We ran HSE06-D3(BJ)//r2SCAN+rVV10 on the reaction O-H* + GaCl3 → O-GaCl2* + HCl (first ligand exchange) on monoclinic HfO2(-111) hydroxylated to 2.3 terminal OH/nm² and 2.3 bridging OH/nm² (1.31 nm² cell) (remark: not checked against measurements) and found that its E_ads before reaction (negative = bound) is -2.81 eV, its reaction energy from separated reactants to separated products is -1.41 eV, its E(adsorbed products before desorption) − E(separated reactants) is -2.00 eV and its desorption energy of the gas-phase product is 0.59 eV.
We ran r2SCAN+rVV10//rev-vdW-DF2 on the reaction AlH2(N(CH3)3)* → AlH2* + N(CH3)3* on Al-terminated D023-ZrAl3(110) (remark: the same calculation in rev-vdW-DF2 missed its lab check) and found that its activation energy from the adsorbed reactant is 0.77 eV.
When the reaction CH3CH2I* → CH3CHI* + H* on Ru(0001) precovered with 4.9 I per nm² (1.02 nm² cell) is calculated with r2SCAN+rVV10//rev-vdW-DF2 (remark: not checked against measurements), the reaction energy with each species adsorbed separately is 0.35 eV.
When the gas-phase TS for protolytic formation of MoClF4 from MoCl2F3 and HF with release of HCl (doublet path) is calculated with ωB97X-D3(BJ), the r(Mo–Cl) for the bond being broken is 2.56 Å, the Mayer bond order of the scissile molybdenum–chlorine bond is 0.59, the r(H–F) for the bond being broken is 1.24 Å, the Mayer bond order of the scissile hydrogen–fluorine bond is 0.34, the r_Mo–F (forming bond) is 2.05 Å and the Mayer bond order of the forming Mo-F bond is 0.51.
We ran HSE06 on r2SCAN geometries on a metal with a share of the trapped electrons at interstitial H (charge -1; with two electrons trapped on metals) in non-crystalline In–Ga–Zn oxide with [In]:[Ga]:[Zn] = 1:1:2 (remark: such values missed their lab check; a learned potential made the glass; some sites may ionize in a larger cell; some sites aren't minima in HSE06; most sites include a lasting rearrangement of the glass; most sites are probably less stable than at charge +1) and found that its mean absolute ⁷¹Ga NQCC (C_Q) across 8 sites where that atom is Ga is 22.3 MHz, its minimum magnitude of C_Q(⁷¹Ga) over 8 such Ga sites is 8.4 MHz, its largest magnitude of the ⁷¹Ga quadrupole coupling constant C_Q over 8 sites where the metal is Ga is 32.2 MHz and its 1σ dispersion of the absolute quadrupole coupling constant C_Q of gallium-71 over 8 sites occupied by gallium is 6.7 MHz.
We ran r2SCAN with semicore states on an O atom (bonded to 2 Ga and 1 Zn at 1.81 to 2.01 Å) in amorphous In-Ga-Zn oxide (In:Ga:Zn = 1:3:2) (defect-free, quenched sample 6) (remark: such values missed their lab check; a learned potential made the glass) and found that its electric quadrupole coupling constant C_Q of the O-17 nucleus is 6.21 MHz.
When the ligand transfer F* + GeCl4 → Cl* + GeFCl3, which hands Cl to a top Al atom (originally bonded to 2 O and 2 F) on fluorinated α-Al2O3(0001) with 10.2 F/nm² (1.37 nm² cell) is calculated with rev-vdW-DF2//r2SCAN+rVV10 (remark: r2SCAN+rVV10 missed its lab check on barriers; a more strongly bound state lies off this path; the starting site has a lower form), the overall barrier height with desorption, max(E_j − E_i) for state j after state i is 0.62 eV.
We ran r2SCAN on a defect pair of antisite N on the B sublattice and a vacancy on the B sublattice in h-BN (space group P63/mmc, No. 194) (at the measured lattice, charge 0, Cs symmetry, atom: the defect's N, with 3 N as neighbours) and found that its on-site force constant along the stiffest axis (all other atoms fixed) is 77.1 eV/Å², its middle eigenvalue of the on-site force-constant matrix with all other atoms held fixed is 45.4 eV/Å² and its smallest eigenvalue of the on-site force-constant matrix with all other atoms held fixed is 19.5 eV/Å².